Calculated properties

Zr2Sn2S7Se [P3m1] by rVV10 -> hole mass (harmonic mean over directions) 0.549 m_e, shear modulus (Hill average) 21.89 GPa, Young's modulus (Hill average) 54.91 GPa, elastic constant C11 120.8 GPa, elastic constant C12 29.81 GPa
MnPt₄Cd₃ [Pmmm, No. 47], same cell size and shape as MnPt₄Zn₃ by BEEF-vdW -> net magnetic moment 0.56 μB per atom
Rb2TeCl4Br2 [I4/mmm], +1.6% uniaxial strain along [110], other dimensions held by DFT (r2SCAN) -> mean electron effective mass 0.54 electron masses
rutile tungsten(IV) oxide [P4₂/mnm, No. 136] by N12-SX -> density of states within about 0.2 eV of the Fermi level 0.148 states/eV per atom
LiZr₄In [Cmmm, No. 65] by r2SCAN+SOC -> formation energy -0.12 eV per atom
FeMn₄In₅ [P4/mmm, No. 123] by SevenNet-l3i5 (machine-learned potential) (remark: doubtful: it relaxed to a cell whose proportions differ from the given one's by over 8%) -> elastic constant C11 90.11 GPa, elastic constant C12 98.78 GPa, elastic constant C13 80.18 GPa, elastic constant C33 74.98 GPa, elastic constant C44 35.74 GPa
Na₂MgSnCl₆ [R3, No. 146] by DFT (PBEsol) -> lowest optical phonon at the zone centre (negative if imaginary) 72.82 cm⁻¹
RbKCu2H4 [F-43m] by hybrid DFT (HSE06) -> volume 14.6 Å³ per atom
Pt₂Ge₃ [P-3m1, No. 164] by SevenNet-0 (machine-learned potential) -> volume 17.9 Å³ per atom
Sc4AuCu2Ga [R-3m] by vdW-DF -> density of states within about 0.2 eV of the Fermi level 0.795 states/eV per atom
Pb₃ZrTiRuO₉ [Amm2, No. 38], under biaxial strain of +2.4% in the (100) plane, other dimensions fixed by MACE-MPA-0 (machine-learned potential) -> energy relative to the unstrained cell 10.53 meV/atom, mean in-plane stress, positive in tension 4.693 GPa
butter of arsenic (AsCl₃) [R-3, No. 148], under 1.5 GPa pressure by B1WC -> calculated smallest direct gap 4.797 eV